Computed values

crystal & symmetry & system & theory & remark & surface energy per unit area [J/m2] \\
\hline
NbW$_4$Mo & No. 35 & (010) facet, t$_{film}$ = 13.4 Å & PBEsol & - & 3.31 \\
MgPbSSe & No. 187 & (11$\bar{2}$0) facet, t$_{film}$ = 6.0 Å & HSE06 & - & 0.50 \\
YRhPdIn & No. 216 & (110) facet, t$_{film}$ = 4.7 Å & PBEsol & - & 1.08 \\
TaNb$_2$Si$_2$ & No. 127 & (101) facet, t$_{film}$ = 12.3 Å & r²SCAN & - & 2.60 \\
ordered Ga$_{0.5}$Al$_{0.5}$Sb & No. 31 & (100) facet, t$_{film}$ = 8.7 Å & r²SCAN & - & 0.53 \\
BaRuPF & No. 129 & (101) facet, t$_{film}$ = 11.2 Å & r²SCAN & - & 1.01 \\
ScCo$_4$Sn$_2$Ge$_4$ & No. 121 & (100) facet, t$_{film}$ = 9.7 Å & PBEsol & - & 1.61 \\
Ir$_2$NiO$_6$ & No. 136 & (001) facet, t$_{film}$ = 18.5 Å & BEEF-vdW & doubtful: it includes the strain energy of another functional's geometry & 2.22 \\
VWSn & No. 139 & (110) facet, t$_{film}$ = 8.9 Å & HSE06 & doubtful: it includes the strain energy of another functional's geometry & 1.64 \\
CdHg4SeTe4 & Imm2 & (010) surface, 9.1 Å film & TM & doubtful: it includes the strain energy of another functional's geometry & 0.18 \\
LaAuIn & No. 62 & (110) facet, t$_{film}$ = 8.1 Å & BEEF-vdW & doubtful: it includes the strain energy of another functional's geometry & 0.93 \\
BaPdAs & No. 187 & (11$\bar{2}$0) facet, t$_{film}$ = 8.6 Å & PET-MAD-S 1.6 (machine-learned potential) & - & 0.85 \\
Ca$_2$MgO$_3$ & No. 71 & (001) facet, t$_{film}$ = 9.8 Å & r2SCAN+D3(BJ) & - & 1.84 \\
GaGeSb & No. 166 & (10$\bar{1}$1) facet, t$_{film}$ = 14.5 Å & r2SCAN+D3(BJ)+SOC & doubtful: it includes the strain energy of another functional's geometry & 0.80 \\
CdTe & No. 136 & (001) facet, t$_{film}$ = 11.5 Å & r²SCAN & - & 0.27 \\
PtAu$_4$Ag & No. 36 & (110) facet, t$_{film}$ = 8.4 Å & rMS-RPBEl & doubtful: it includes the strain energy of another functional's geometry & 1.02 \\